Computed values

DFT (PBEsol) gives Ge4Te7Se (P3m1) a ρ_calc of 6.721 g/cc, a nearest-neighbor distance averaged over all atoms of 2.795 Å, a lattice constant a of 8.102 Å, a c lattice constant of 5.488 Å, a mean Te–neighbor distance (6 nearest neighbors) of 3.046 Å and a mean Se–neighbor distance (6 nearest neighbors) of 2.976 Å.
PET-MAD-S 1.6 (machine-learned potential) gives tetragonal TiTaSb (I4/mmm) a V/N of 19.4 A^3/atom.
evGW@r2SCAN gives Hf3SnS8 (P2) a theoretical energy gap of 1.23 eV.
HSE06 hybrid DFT predicts that TaNbCo2Si2 (P-4m2) (remark: doubtful: the step to a band edge, which was taken from another method's bands, may not hold here) has a theoretical minimum vertical band gap of 2.025 eV.